ZB gallium arsenide, migration of the O interstitial, path: the lowest for long-range travel, charge 0 by DFT (r2SCAN) (remark: this method missed its lab check) → activation energy for migration under hydrostatic strain, volume change -1.5% 1.617 eV, activation energy for migration under hydrostatic strain, volume change +1.5% 1.615 eV, E_m at -2% biaxial (001) in-plane strain, most favourable orientation 1.562 eV, diffusion barrier for the most favourable orientation under uniaxial [110] loading, strain -1% 1.615 eV, diffusion barrier for the most favourable orientation under uniaxial [110] loading, strain +1% 1.645 eV
fluorite-type cobalt disilicide [Fm-3m], diffusion of Co-site Pt via Co vacancies, path: the lowest for long-range travel by DFT-PBEsol (remark: a rival form or path lies close; not checked against measurements) → activation energy for migration under hydrostatic strain, volume change -1.5% 2.952 eV, activation energy for migration under hydrostatic strain, volume change +1.5% 2.727 eV, E_m at -2% biaxial (001) in-plane strain, most favourable orientation 2.872 eV, E_m at +2% biaxial (001) in-plane strain, most favourable orientation 2.728 eV, diffusion barrier for the most favourable orientation under uniaxial [100] loading, strain -1% 2.843 eV, diffusion barrier for the most favourable orientation under uniaxial [100] loading, strain +1% 2.787 eV
3C-SiC [F-43m], As migration by the interstitial mechanism, path: the lowest for long-range travel, charge +1 by DFT (r2SCAN) (remark: a change of spin could lower the barrier; a rival form or path lies close; not checked against measurements) → activation energy for migration under hydrostatic strain, volume change -1.5% 3.287 eV, activation energy for migration under hydrostatic strain, volume change +1.5% 3.551 eV, E_m at -2% biaxial (001) in-plane strain, most favourable orientation 3.401 eV, E_m at +2% biaxial (001) in-plane strain, most favourable orientation 3.705 eV, diffusion barrier for the most favourable orientation under uniaxial [110] loading, strain -1% 3.343 eV, diffusion barrier for the most favourable orientation under uniaxial [110] loading, strain +1% 3.440 eV
baddeleyite (zirconia), diffusion of Zr-site Ta via Zr vacancies, path: the lowest for long-range travel along one line, charge -3 by DFT (r2SCAN) (remark: a rival form or path lies close; not checked against measurements) → activation energy for migration under hydrostatic strain, volume change -1.5% 3.165 eV, migration energy at -2% biaxial strain in the (001) plane 3.240 eV, migration energy at +2% biaxial strain in the (001) plane 3.141 eV, migration energy at -1% strain under uniaxial stress along [100] 3.216 eV, migration energy at +1% strain under uniaxial stress along [100] 3.265 eV
cubic indium oxide, diffusion of In-site Ga via In vacancies, path: the lowest for long-range travel, charge -3 by DFT (r2SCAN) (remark: a rival form or path lies close; not checked against measurements) → activation energy for migration under hydrostatic strain, volume change -1.5% 1.896 eV, activation energy for migration under hydrostatic strain, volume change +1.5% 1.902 eV, E_m at -2% biaxial (001) in-plane strain, most favourable orientation 1.694 eV, E_m at +2% biaxial (001) in-plane strain, most favourable orientation 1.690 eV, diffusion barrier for the most favourable orientation under uniaxial [110] loading, strain -1% 1.841 eV, diffusion barrier for the most favourable orientation under uniaxial [110] loading, strain +1% 1.835 eV
zincblende gallium antimonide, migration of the H interstitial, path: the lowest for long-range travel, charge +1 by DFT (r2SCAN) (remark: a rival form or path lies close; not checked against measurements) → activation energy for migration under hydrostatic strain, volume change -1.5% 0.531 eV, activation energy for migration under hydrostatic strain, volume change +1.5% 0.583 eV, E_m at -2% biaxial (001) in-plane strain, most favourable orientation 0.490 eV, E_m at +2% biaxial (001) in-plane strain, most favourable orientation 0.543 eV, diffusion barrier for the most favourable orientation under uniaxial [110] loading, strain -1% 0.550 eV, diffusion barrier for the most favourable orientation under uniaxial [110] loading, strain +1% 0.560 eV
anatase titanium dioxide, migration of the F interstitial, path: the lowest for long-range travel within one plane, charge +1 by DFT (r2SCAN) (remark: a rival form or path lies close; not checked against measurements) → activation energy for migration under hydrostatic strain, volume change -1.5% 2.576 eV, activation energy for migration under hydrostatic strain, volume change +1.5% 2.557 eV, migration energy at +2% biaxial strain in the (001) plane 2.493 eV, diffusion barrier for the most favourable orientation under uniaxial [100] loading, strain -1% 2.579 eV, diffusion barrier for the most favourable orientation under uniaxial [100] loading, strain +1% 2.547 eV
cubic yttrium oxide [Ia-3], diffusion of Y-site Ge via Y vacancies, path: the lowest for long-range travel, charge -2 by DFT (r2SCAN) (remark: a rival form or path lies close; not checked against measurements) → activation energy for migration under hydrostatic strain, volume change -1.5% 2.525 eV, activation energy for migration under hydrostatic strain, volume change +1.5% 2.582 eV, E_m at -2% biaxial (001) in-plane strain, most favourable orientation 2.382 eV, diffusion barrier for the most favourable orientation under uniaxial [110] loading, strain -1% 2.505 eV, diffusion barrier for the most favourable orientation under uniaxial [110] loading, strain +1% 2.518 eV
copper (Cu) [Fm-3m], diffusion of Cu-site Ta via Cu vacancies, path: the lowest for long-range travel by DFT-PBEsol (remark: a rival form or path lies close; this method missed its lab check) → activation energy for migration under hydrostatic strain, volume change -1.5% 0.740 eV, activation energy for migration under hydrostatic strain, volume change +1.5% 0.752 eV, E_m at -2% biaxial (111) in-plane strain, most favourable orientation 0.681 eV, E_m at +2% biaxial (111) in-plane strain, most favourable orientation 0.688 eV, diffusion barrier for the most favourable orientation under uniaxial [100] loading, strain -1% 0.721 eV, diffusion barrier for the most favourable orientation under uniaxial [100] loading, strain +1% 0.699 eV
wurtzite aluminum nitride, diffusion of N-site S via N vacancies, path: the lowest for long-range travel within one plane, charge +2 by DFT (r2SCAN) (remark: the pair may not be bound; a rival form or path lies close; a doubtful electronic state; not checked against measurements) → activation energy for migration under hydrostatic strain, volume change -1.5% 4.728 eV, activation energy for migration under hydrostatic strain, volume change +1.5% 4.630 eV, migration energy at -2% biaxial strain in the (001) plane 4.769 eV, migration energy at +2% biaxial strain in the (001) plane 4.585 eV, diffusion barrier for the most favourable orientation under uniaxial [100] loading, strain -1% 4.585 eV, diffusion barrier for the most favourable orientation under uniaxial [100] loading, strain +1% 4.598 eV
zincblende boron arsenide, migration of the F interstitial, path: the lowest for long-range travel, charge -1 by DFT (r2SCAN) (remark: a rival form or path lies close; not checked against measurements) → activation energy for migration under hydrostatic strain, volume change -1.5% 0.881 eV, activation energy for migration under hydrostatic strain, volume change +1.5% 0.788 eV, E_m at -2% biaxial (001) in-plane strain, most favourable orientation 0.778 eV, E_m at +2% biaxial (001) in-plane strain, most favourable orientation 0.651 eV, diffusion barrier for the most favourable orientation under uniaxial [110] loading, strain -1% 0.766 eV, diffusion barrier for the most favourable orientation under uniaxial [110] loading, strain +1% 0.679 eV
alpha-Al2O3 [R-3c], Ni migration by the interstitial mechanism, path: the lowest for long-range travel, charge 0 by DFT (r2SCAN) (remark: not checked against measurements) → activation energy for migration under hydrostatic strain, volume change -1.5% 1.605 eV, activation energy for migration under hydrostatic strain, volume change +1.5% 1.375 eV, migration energy at -2% biaxial strain in the (001) plane 1.907 eV, migration energy at +2% biaxial strain in the (001) plane 1.167 eV, diffusion barrier for the most favourable orientation under uniaxial [100] loading, strain -1% 1.508 eV, diffusion barrier for the most favourable orientation under uniaxial [100] loading, strain +1% 1.369 eV
Si2N2O [Cmc21], Mn migration by the interstitial mechanism, path: the lowest for long-range travel along one line, charge +2 by DFT (r2SCAN) (remark: the supercell may bias an open shell's anisotropy; not checked against measurements) → activation energy for migration under hydrostatic strain, volume change -1.5% 0.808 eV, activation energy for migration under hydrostatic strain, volume change +1.5% 0.587 eV, migration energy at -2% biaxial strain in the (001) plane 0.934 eV, migration energy at +2% biaxial strain in the (001) plane 0.493 eV, migration energy at -1% strain under uniaxial stress along [100] 0.677 eV, migration energy at +1% strain under uniaxial stress along [100] 0.719 eV
cubic gallium phosphide, migration of the Mg interstitial, path: the lowest for long-range travel, charge +2 by DFT (r2SCAN) (remark: not checked against measurements) → activation energy for migration under hydrostatic strain, volume change -1.5% 1.063 eV, activation energy for migration under hydrostatic strain, volume change +1.5% 1.012 eV, E_m at -2% biaxial (001) in-plane strain, most favourable orientation 1.070 eV, E_m at +2% biaxial (001) in-plane strain, most favourable orientation 0.992 eV, diffusion barrier for the most favourable orientation under uniaxial [110] loading, strain -1% 1.024 eV, diffusion barrier for the most favourable orientation under uniaxial [110] loading, strain +1% 1.007 eV
zincblende Si0.5Ge0.5, migration of the Li interstitial, an ordered alloy, path: the lowest for long-range travel, charge +1 by DFT (r2SCAN) (remark: a rival form or path lies close; not checked against measurements) → activation energy for migration under hydrostatic strain, volume change -1.5% 0.598 eV, activation energy for migration under hydrostatic strain, volume change +1.5% 0.552 eV, E_m at -2% biaxial (001) in-plane strain, most favourable orientation 0.614 eV, E_m at +2% biaxial (001) in-plane strain, most favourable orientation 0.533 eV, diffusion barrier for the most favourable orientation under uniaxial [110] loading, strain -1% 0.573 eV, diffusion barrier for the most favourable orientation under uniaxial [110] loading, strain +1% 0.555 eV
wurtzite GaN [P63mc], La migration by the vacancy mechanism, path: the lowest for long-range travel within one plane, on Ga's site, paired with a vacancy of Ga, charge -3 by DFT (r2SCAN) (remark: a rival form or path lies close; not checked against measurements) → activation energy for migration under hydrostatic strain, volume change -1.5% 2.773 eV, activation energy for migration under hydrostatic strain, volume change +1.5% 2.678 eV, migration energy at +2% biaxial strain in the (001) plane 2.476 eV, diffusion barrier for the most favourable orientation under uniaxial [100] loading, strain -1% 2.872 eV, diffusion barrier for the most favourable orientation under uniaxial [100] loading, strain +1% 2.739 eV
fcc gold, diffusion of Au-site Zr via Au vacancies, path: the lowest for long-range travel by DFT-PBEsol (remark: this method missed its lab check) → activation energy for migration under hydrostatic strain, volume change -1.5% 1.402 eV, activation energy for migration under hydrostatic strain, volume change +1.5% 1.333 eV, E_m at -2% biaxial (111) in-plane strain, most favourable orientation 1.409 eV, E_m at +2% biaxial (111) in-plane strain, most favourable orientation 1.303 eV, diffusion barrier for the most favourable orientation under uniaxial [100] loading, strain -1% 1.340 eV, diffusion barrier for the most favourable orientation under uniaxial [100] loading, strain +1% 1.304 eV
face-centered cubic rhodium, diffusion of Rh-site Ga via Rh vacancies, path: the lowest for long-range travel by DFT-PBEsol (remark: this method missed its lab check) → activation energy for migration under hydrostatic strain, volume change -1.5% 1.839 eV, activation energy for migration under hydrostatic strain, volume change +1.5% 1.724 eV, E_m at -2% biaxial (111) in-plane strain, most favourable orientation 1.817 eV, E_m at +2% biaxial (111) in-plane strain, most favourable orientation 1.617 eV, diffusion barrier for the most favourable orientation under uniaxial [100] loading, strain -1% 1.744 eV, diffusion barrier for the most favourable orientation under uniaxial [100] loading, strain +1% 1.673 eV
BN [F-43m], Mg migration by the interstitial mechanism, path: the lowest for long-range travel, charge +2 by DFT (r2SCAN) (remark: a rival form or path lies close; not checked against measurements) → activation energy for migration under hydrostatic strain, volume change -1.5% 1.485 eV, activation energy for migration under hydrostatic strain, volume change +1.5% 1.222 eV, E_m at -2% biaxial (001) in-plane strain, most favourable orientation 1.581 eV, E_m at +2% biaxial (001) in-plane strain, most favourable orientation 1.042 eV, diffusion barrier for the most favourable orientation under uniaxial [110] loading, strain -1% 1.278 eV, diffusion barrier for the most favourable orientation under uniaxial [110] loading, strain +1% 1.131 eV
C54-titanium disilicide, diffusion of Ti-site Au via Ti vacancies, path: the lowest for long-range travel along one line by DFT-PBEsol (remark: a rival form or path lies close; not checked against measurements) → activation energy for migration under hydrostatic strain, volume change -1.5% 4.521 eV, activation energy for migration under hydrostatic strain, volume change +1.5% 4.294 eV, migration energy at -2% biaxial strain in the (001) plane 4.589 eV, migration energy at +2% biaxial strain in the (001) plane 4.138 eV, migration energy at -1% strain under uniaxial stress along [100] 4.464 eV, migration energy at +1% strain under uniaxial stress along [100] 4.335 eV
bcc molybdenum, migration of the H interstitial, path: the lowest for long-range travel by DFT-PBEsol (remark: this method missed its lab check) → activation energy for migration under hydrostatic strain, volume change -1.5% 0.166 eV, activation energy for migration under hydrostatic strain, volume change +1.5% 0.162 eV, E_m at -2% biaxial (110) in-plane strain, most favourable orientation 0.144 eV, E_m at +2% biaxial (110) in-plane strain, most favourable orientation 0.079 eV, diffusion barrier for the most favourable orientation under uniaxial [100] loading, strain -1% 0.150 eV, diffusion barrier for the most favourable orientation under uniaxial [100] loading, strain +1% 0.131 eV
diamond-cubic Ge [Fd-3m], Cl migration by the interstitial mechanism, path: the lowest for long-range travel, charge +1 by DFT (r2SCAN) (remark: a rival form or path lies close; this method missed its lab check) → activation energy for migration under hydrostatic strain, volume change -1.5% 1.700 eV, activation energy for migration under hydrostatic strain, volume change +1.5% 1.653 eV, E_m at -2% biaxial (001) in-plane strain, most favourable orientation 1.614 eV, E_m at +2% biaxial (001) in-plane strain, most favourable orientation 1.577 eV, diffusion barrier for the most favourable orientation under uniaxial [110] loading, strain -1% 1.706 eV, diffusion barrier for the most favourable orientation under uniaxial [110] loading, strain +1% 1.682 eV
hexagonal close-packed titanium, diffusion of Ti-site In via Ti vacancies, path: the lowest for long-range travel within one plane by DFT-PBEsol (remark: a rival form or path lies close; this method missed its lab check) → activation energy for migration under hydrostatic strain, volume change -1.5% 0.503 eV, activation energy for migration under hydrostatic strain, volume change +1.5% 0.548 eV, migration energy at -2% biaxial strain in the (001) plane 0.468 eV, migration energy at +2% biaxial strain in the (001) plane 0.538 eV, diffusion barrier for the most favourable orientation under uniaxial [100] loading, strain -1% 0.461 eV, diffusion barrier for the most favourable orientation under uniaxial [100] loading, strain +1% 0.495 eV
B1 titanium carbide, migration of the B interstitial, path: the lowest for long-range travel by DFT-PBEsol (remark: not checked against measurements) → activation energy for migration under hydrostatic strain, volume change -1.5% 1.657 eV, activation energy for migration under hydrostatic strain, volume change +1.5% 1.499 eV, E_m at -2% biaxial (001) in-plane strain, most favourable orientation 1.588 eV, E_m at +2% biaxial (001) in-plane strain, most favourable orientation 1.244 eV, diffusion barrier for the most favourable orientation under uniaxial [100] loading, strain -1% 1.521 eV, diffusion barrier for the most favourable orientation under uniaxial [100] loading, strain +1% 1.496 eV